Simulation summary

Within r2SCAN+rVV10, the (010) face of PaMnSi<sub>2</sub> (space group No. 63) is found to have a WF of 4.78 eV. Within r²SCAN, the (110) face of Mg<sub>16</sub>CdAl<sub>12</sub> (space group No. 217) is found to have a WF of 3.77 eV. Within r²SCAN, the (111) face of Ho<sub>2</sub>NiIn (space group No. 63) (no spin) is found to have a WF of 3.51 eV. The (21-30) surface of Sc2GeN (space group P63/mmc) was studied in PBEsol, where its WF equals 2.87 eV. Within r2SCAN+rVV10, the (10-1) face of Y<sub>6</sub>CN<sub>2</sub> (space group No. 12) is found to have a WF of 3.05 eV. The (131) surface of Ho3CO2 (space group C2/c) was studied in r²SCAN, where its WF equals 2.35 eV. The (111) face of Sc<sub>5</sub>Co<sub>2</sub> (space group No. 15) (no spin) was studied in r²SCAN, where its WF equals 2.92 eV. The (112) face of ZrPtZn<sub>5</sub> (space group No. 123) was studied in r²SCAN, where its WF equals 4.08 eV. The (201) face of Zr<sub>5</sub>TaSi<sub>4</sub> (space group No. 83) was studied in r²SCAN, where its WF equals 4.07 eV. The (10-14) surface of BaCu4P2 (space group R-3m) was studied in r²SCAN, where its WF equals 3.33 eV. Within r²SCAN, the (111) surface of Zr2Zn3Ga3 (space group Pmmm) is found to have a WF of 4.15 eV. The (10-17) face of Ti<sub>4</sub>ZnN<sub>2</sub> (space group No. 166) was studied in r²SCAN, where its WF equals 3.72 eV. Within r²SCAN, the (010) surface of Sr3Ni4Cu2P6 (space group Immm) (no spin) is found to have a WF of 1.56 eV. Within r²SCAN, the (10-1) face of Y<sub>6</sub>C<sub>2</sub>N (space group No. 12) is found to have a WF of 3.51 eV. Within r²SCAN, the (311) surface of Ni2CuIn (space group Fm-3m) (no spin) is found to have a WF of 4.42 eV. Within r²SCAN, the (110) face of CaZr<sub>2</sub>Ir<sub>2</sub> (space group No. 139) is found to have a WF of 3.61 eV. Within PBEsol, the (310) face of Ta<sub>3</sub>Rh (space group No. 223) is found to have a WF of 4.28 eV. The (010) face of InTe<sub>2</sub> (space group No. 58) was studied in r2SCAN+rVV10, where its WF equals 4.43 eV. The (101) face of La<sub>2</sub>Au<sub>3</sub>Ge (space group No. 69) was studied in r²SCAN, where its WF equals 3.06 eV. The (10-12) face of LaGa<sub>2</sub> (space group No. 191) was studied in r²SCAN, where its WF equals 3.20 eV. Within r²SCAN, the (01-18) face of Ta<sub>3</sub>C<sub>2</sub> (space group No. 166) is found to have a WF of 3.57 eV. Within r2SCAN+rVV10, the (041) face of SmGaSb<sub>2</sub> (space group No. 20) is found to have a WF of 4.05 eV. The (101) face of TaVW (space group No. 129) was studied in r²SCAN, where its WF equals 4.21 eV. The (0001) face of CaHf<sub>3</sub>N<sub>4</sub> (space group No. 166) was studied in r²SCAN, where its WF equals 3.33 eV.